{"formula": "SrAu10Zn2", "sg": "P-1", "case": "neutral Au interstitial, 26-atom cell, from the pure elements", "xc": "DFT (r2SCAN)", "E_f [eV]": 1.11}
{"formula": "Al4PAsSb2", "sg": "Amm2", "case": "Se substituting for P, 1 in 4", "xc": "PBEsol+D3(BJ)", "remark": "doubtful", "total spin moment per cell [μB]": 0.037, "highest spin magnetic moment among all atomic sites [μB]": 0.004}
{"formula": "Pb4S3Se", "sg": "Fmm2", "case": "neutral selenium vacancy (V_Se), 32-atom supercell, referenced to the pure elements", "xc": "r2SCAN+rVV10", "remark": "doubtful: it includes the strain energy of another functional's geometry", "E_f [eV]": 2.55}
{"formula": "YScGa", "sg": "P4/nmm", "case": "(100) surface, 8.5 Å film", "xc": "hybrid DFT (HSE06)", "mean density of states in a window of roughly ±0.2 eV centred on EF [states/eV per atom]": 0.784}
{"formula": "(1 0 0) Cd2HgTe3 surface", "sg": "Imm2", "case": "9.2 Å thick film", "xc": "DFT (r2SCAN)", "EA [eV]": 3.93}
{"formula": "TiNbMo", "sg": "P3m1", "xc": "optB88-vdW", "mean density of states in a window of roughly ±0.2 eV centred on EF [states/eV per atom]": 1.241, "mean Fermi velocity ⟨vF⟩ [10⁵ m/s]": 3.202}
{"formula": "SrWO4", "sg": "C2/c", "case": "Ag substituting for Sr, 1 in 4", "xc": "SCAN+rVV10", "calculated largest eigenvalue gap in the neighborhood of the Fermi level [eV]": 3.639, "calculated gap between the highest occupied and lowest unoccupied levels [eV]": 0.433}
{"formula": "BaPb3SeS3", "sg": "I4/mmm", "xc": "DFT-PBEsol", "conduction-band effective mass [m0]": 0.15}